A surface W atom (bonded to 10 W, and to B of the adsorbate; level with the adsorbate-free surface's top heavy atom) beside the adsorbed product of the step BCl3 → BCl2* + Cl* on bare W(110) (coverage 0.88 per nm²) was studied in PBEsol ΔSCF on r2SCAN+rVV10 geometries (remark: its lab check passed, but had no case like this; the product may have lower forms), where its E_B(W 4f7/2) (E_F = 0, calibrated to one experimental line) equals 30.96 eV and its W 4f7/2 core-level shift with respect to the substrate line equals -0.43 eV.